First-principles data

Formula & Symmetry & System & Method & Remark & Result \\
\hline
pentahydroborite (CaB2O(OH)6·2H2O) & - & free holes & HSE06+SOC & The holes are so heavy that they may hop rather than move in bands, which the calculation assumes & Seebeck coefficient at 900 K and a carrier concentration of 1e+18 cm⁻³ 826 μV/K; Seebeck coefficient at 900 K and a carrier concentration of 1e+19 cm⁻³ 628 μV/K; Seebeck coefficient at 900 K and a carrier concentration of 1e+20 cm⁻³ 430 μV/K; Seebeck coefficient at 900 K and a carrier concentration of 1e+21 cm⁻³ 233 μV/K \\
NOPTh2 & P3m1 & - & r2SCAN & - & √⟨u²⟩ per Cartesian component for Th at 298 K 0.059 Å; √⟨u²⟩ per Cartesian component for P at 298 K 0.072 Å; √⟨u²⟩ per Cartesian component for O at 298 K 0.078 Å; √⟨u²⟩ per Cartesian component for N at 298 K 0.076 Å \\